Calculated properties

Within PW91, the (110) surface plane of tetragonal NbRuCoAl (space group P4mm, No. 99) (8.7 Å film) is found to have a vacuum work function of 4.5 eV. cubic V6FeNi (space group Pm-3, No. 200) was studied in GGA-PBEsol, where its unit-cell parameter a equals 4.597 Å, its volumetric mass density equals 7.184 g/cm3, its mean nearest-neighbour (NN) spacing equals 2.350 Å and its average distance from Fe to its 12 nearest neighbors equals 2.565 Å. Indium incorporated on the silicon sublattice (InSi) in EuGe2-type CaSi2 (1 in 18) was studied in revPBE+D3(BJ), where its D(E) averaged from about 0.4 eV below to about 0.4 eV above E_F equals 0.185 states/eV per atom. Within HSE06@PBE, a free-standing 2D crystal of rhombohedral LiAgReI6 (space group R3, No. 146) (1 layer) is found to have a magnetization M of 0.3 μB per atom.